Simulation summary

DFT (r2SCAN) predicts that PbMgF6 (space group R-3) has a mean Bader basin volume (Pb) of 12.8 Å³, a mean Bader basin volume (Mg) of 4.5 Å³ and a mean Bader basin volume (F) of 15.4 Å³.
r2SCAN+rVV10 predicts that C<sub>6</sub>H<sub>7</sub>BrN<sub>2</sub>O<sub>2</sub> (space group Fdd2) has a mean Bader basin volume (C) of 10.6 Å³, a mean Bader basin volume (H) of 4.4 Å³, a mean Bader basin volume (O) of 15.7 Å³, a mean Bader basin volume (N) of 9.8 Å³ and a mean Bader basin volume (Br) of 40.6 Å³.